Simulation summary

At the MGGAC level, B1 F5 Pb1 (No. 31) (remark: doubtful) shows a CBM effective mass of 1.76 m₀.

According to DFT-HSE06, Cr1 F4 Ge1 (No. 15) (remark: not the ground state; doubtful) has a harmonic average of the effective mass of holes over crystal directions of 4.844 m₀.

At the DFT (LDA) level, Al5 Ni2 Rh2 Si3 (No. 42) shows a mean density of states in a window of roughly ±0.4 eV centred on EF of 0.396 states/eV per atom.

According to DFT-PBEsol, Fe1 N1 Ti1 (No. 129) (spins up-up-down-down) has a mean density of states in a window of roughly ±0.4 eV centred on EF of 0.758 states/eV per atom, a largest single-site spin moment (m_max) of 1.738 Bohr magnetons and a relative energy ΔE (FM start = 0) of 123.3 meV per Fe atom.